DFT results

[PET-OMAD-S (machine-learned potential)] MoAl (100) surface [P4/nmm, No. 129], 9.6 Å thick film: surface energy = 2.68 J/m²
[DFT (r2SCAN)] La₂SSe₂ [Cmcm, No. 63]: onset of strong absorption (10 per μm) = 2.906 eV, reflectance at 589 nm = 25.48 %, refractive index at 589 nm = 3.038, extinction coefficient at 589 nm = 0.039, refractive index at 193 nm = 1.824, extinction coefficient at 193 nm = 1.870
[WC] Au3AgZn4 [R-3m], (11-20) surface, 4.4 Å film (remark: doubtful: it includes the strain energy of another functional's geometry): surface energy = 1.27 J/m²
[DFT-PBEsol] FrCs₂NbO₄ [I4̄2m, No. 121]: highest zone-centre vibration of the computed cell = 794.3 cm⁻¹